Simulation summary

BaPbZr$_{2}$O$_{6}$ [Pmm2, #25] by rVV10 (remark: doubtful) -> directionally averaged hole effective mass (harmonic mean) 1.671 mₑ
PbPTe$_{3}$ [P2$_{1}$/c, #14] by LDA -> directionally averaged hole effective mass (harmonic mean) 0.368 mₑ
AlInC$_{3}$N$_{6}$ [R3c, #161], fixed InGaC$_{3}$N$_{6}$ cell by PBEsol -> directionally averaged hole effective mass (harmonic mean) 1.528 mₑ
SnWO$_{5}$ [Pm, #6] by PBE (remark: doubtful) -> directionally averaged hole effective mass (harmonic mean) 2.183 mₑ
ordered W$_{0.5}$Mo$_{0.5}$Se$_{2}$, two-dimensional structure, isotropic in-plane strain of -0.5% by PBEsol -> directionally averaged hole effective mass (harmonic mean) 0.545 mₑ, ΔE vs. the undeformed cell 0.873 meV per atom, mean normal membrane stress (tension positive) -0.755 N/m
GaAl$_{6}$N$_{7}$ [R3m, #160], -3% isotropic strain within the (0001) plane by PBEsol -> directionally averaged hole effective mass (harmonic mean) 0.703 mₑ, ΔE vs. the undeformed cell 31.08 meV per atom, mean biaxial stress (tension positive) -16.25 GPa
Hf$_{3}$N$_{2}$O$_{3}$ [Cmcm, #63], +2.25% [001] uniaxial strain by PBE -> directionally averaged hole effective mass (harmonic mean) 0.925 mₑ, ΔE vs. the undeformed cell 5.298 meV per atom, uniaxial stress (tension positive) 5.425 GPa
SrAl$_{2}$HfO$_{6}$ [R32, #155] by rev-vdW-DF2+U (remark: doubtful) -> directionally averaged hole effective mass (harmonic mean) 1.070 mₑ
ordered Mg$_{2}$Ge$_{0.5}$Si$_{0.5}$O$_{4}$ [P3m1, #156] by rev-vdW-DF2 -> directionally averaged hole effective mass (harmonic mean) 2.776 mₑ
trigonal selenium [P3$_{1}$21, #152] by r²SCAN -> directionally averaged hole effective mass (harmonic mean) 0.487 mₑ; vs observed: hole mass = 1.4 m_e (trigonal, density-of-states)
LaCo$_{3}$B$_{4}$O$_{12}$ [R32, #155], +3% isotropic strain within the (0001) plane by LAK -> directionally averaged hole effective mass (harmonic mean) 2.396 mₑ
calcium nitride fluoride [P$\bar{3}$m1, #164] by PBEsol (remark: doubtful) -> directionally averaged hole effective mass (harmonic mean) 5.396 mₑ
ordered Mg$_{0.5}$Zn$_{0.5}$O [Cm, #8] by PBEsol (remark: doubtful) -> directionally averaged hole effective mass (harmonic mean) 0.838 mₑ
ordered Sc$_{0.5}$In$_{0.5}$N [P3m1, #156] by LDA -> directionally averaged hole effective mass (harmonic mean) 0.407 mₑ
WMo3S5Se3 [Cm], +2.4% biaxial strain in the (100) plane by GFN1-xTB (tight binding) -> directionally averaged hole effective mass (harmonic mean) 1.253 mₑ
MoSeTe [P6$_{3}$mc, #186] by LDA -> directionally averaged hole effective mass (harmonic mean) 1.151 mₑ